Computed values

- MoP (space group P-6m2, No. 187), unsupported 0.65-nm-thick nanosheet with (11-20) faces, made, thickness: 4 atomic layers, adsorbate: H (ordered, top side only), coverage: 5.6 atoms/nm²: PBEsol on rescaled r²SCAN geometries (remark: functionals differ widely on its moments) maximum atomic magnetic moment 0.12 μB, lowest signed atom-resolved magnetic moment (positive along the largest moment) 0.00 μB, sum of local magnetic moments per 9-atom cell 0.16 μB
- Rh (space group Fm-3m, No. 225), (111) cleavage through a layer of interstitial C, C coverage 4.0 atoms nm⁻² or 1 per 4 primitive 1×1 cells, no net cell charge, cleavage through a 2.19 Å interlayer gap: DFT-r2SCAN (remark: r2SCAN probably overstates the clean faces' magnetism) largest site magnetic moment with the two halves pulled rigidly apart by 1.4 Å 0.48 μB, largest site magnetic moment with the two halves pulled rigidly apart by 2.2 Å 0.53 μB, maximum atomic moment m_max in the large-separation limit of rigid cleavage 0.57 μB